r2SCAN gives C4CrMoW2 in Pmm2 a ΔH_f of -0.1 eV per atom.
r²SCAN+D3(BJ) gives a neutral Mo vacancy defect in MoNbSe4 in P-6m2 (24-atom host supercell, chemical potentials taken from the elemental phases) a formation energy E_f of 5.5 eV.
PBE+D3(BJ) predicts that the (11-20) surface plane of Bi2SnZn in R3m (t_film = 4.6 Å) has an ionization potential of 4.2 eV.
PBE predicts that a (001)-oriented film of InP (thickness ~14 Å, Ga replacing the outermost In atoms) has a ⟨d_NN⟩ of 2.616 Å, a thickness t measured between outermost atomic centres of 10.90 Å and a shortest interatomic distance between a substituted site and the remainder of the film of 2.509 Å.
WC gives Hg substituting for Ag in chalcopyrite AgInS2 in I-42d (1 in 8) (remark: doubtful: it includes the strain energy of another functional's geometry) a ΔE_sub of 0.7 eV.
PBE gives ordered AlAs0.5Sb0.5 in Pmn21 (remark: doubtful) an average electronic part of the relative permittivity of 11.22 and a polarization-averaged long-wavelength refractive index of 3.350.
MACE-MPA-0 (machine-learned potential) predicts that the (010) surface plane of cotunnite-type CaH2 in Pnma (t_film = 3.5 Å) has a surface energy of 0.6 J/m².
r2SCAN gives Hf2NbO8Ti in Pmmm a density of states N(E) averaged over approximately E_F ± 0.4 eV of 0.298 states/eV per atom.
PW91 predicts that Al2InSb3 in P1 has a calculated largest gap near E_F of 0.755 eV and a calculated energy of the lowest unoccupied state relative to the highest occupied state of 0.755 eV.
PET-MAD-S 1.6 (machine-learned potential) gives C3N3NbRuTi4 in Pm a bulk modulus K of 243 GPa.
PBEsol gives ordered InP0.4As0.4Sb0.2 in I-4m2 a ΔH_f of -0.1 eV per atom.
SevenNet-0 (machine-learned potential) predicts that the (010) surface plane of AlAsGa2P2 in Cm (t_film = 7.8 Å) has a surface energy of 0.7 J/m².